Simulation summary

- rhombohedral As2Te3: HSE computed bandgap energy 0.53 eV; vs experiment: As2Te3 (C2/m): band gap 1.0 eV (298 K)
- ScSbSe3 (R3m): evGW0 computed bandgap energy 1.39 eV
- Cu3WSbTe3 (R3m): HSE computed bandgap energy 0.92 eV
- MnFeSi4 (Cmce): r²SCAN computed bandgap energy 0.68 eV